wolframite-type gallium orthoniobate by GW (G0W0@r²SCAN) => computed lowest direct bandgap 4.95 eV, QP weight at the VBM 0.75, Z_CBM 0.80, computed Eg (with SOC) 4.92 eV, computed smallest direct gap including spin–orbit coupling (SOC) 4.95 eV
NiYF6 (space group P-1, no. 2) by HSE => computed Eg 2.99 eV
SrLaMnSbO6 (space group Pc) by r²SCAN+U => K/G 2.22, longitudinal sound velocity 6.04 km/s, vt 3.20 km/s, Debye sound velocity vD 3.58 km/s, θ_Debye 450 K, κ_min 1.2 W m-1 K-1
PuAuK2O6 (space group I4/mmm, no. 139) by r²SCAN+U => Pu–O nearest-neighbor distance 1.83 Å, Au–O nearest-neighbor distance 1.97 Å, K–O nearest-neighbor distance 2.91 Å